Calculated properties

## Cs2NaInBr6 [Fm-3m]
TM results
theoretical smallest valence-to-conduction band gap at the same k-point: 2.240 eV

## Sr2AuO2F [R-3m]
DFT-HSE06 results
theoretical smallest valence-to-conduction band gap at the same k-point: 3.816 eV

## AgBO2 [Cc]
GW (G0W0@r²SCAN) results
theoretical smallest valence-to-conduction band gap at the same k-point: 3.297 eV

## Ba3Se2Te [P-3m1]
PBEsol+D3 results
theoretical smallest valence-to-conduction band gap at the same k-point: 1.747 eV

## MgLi2SiSe4 [Pmn21]
DD-r²SCANH results
theoretical smallest valence-to-conduction band gap at the same k-point: 4.343 eV

## GeSi2 [I41/amd], at 0.5 GPa
TPSSh results
theoretical smallest valence-to-conduction band gap at the same k-point: 1.013 eV

## PS [C2/c]
DD-RSH-CAM results
theoretical smallest valence-to-conduction band gap at the same k-point: 3.861 eV

## AlBN2 [Pc], uniaxial strain ε = +1.5% along [001]
evGW@r²SCAN results
theoretical smallest valence-to-conduction band gap at the same k-point: 5.131 eV

## ordered Mg0.5Zn0.5Se [P-4m2], shear strain of +1.5% between the [100] and [001] directions
DFT-HSE06 results
theoretical smallest valence-to-conduction band gap at the same k-point: 2.877 eV

## SrZrAs2O8 [C2/m], at 4 GPa
LAK results
theoretical smallest valence-to-conduction band gap at the same k-point: 4.493 eV

## BaCaPI [R3m]
AK13 results
theoretical smallest valence-to-conduction band gap at the same k-point: 2.904 eV

## PdAg2F6 [P-31m]
GW (G0W0@HSE06) results
theoretical smallest valence-to-conduction band gap at the same k-point: 3.050 eV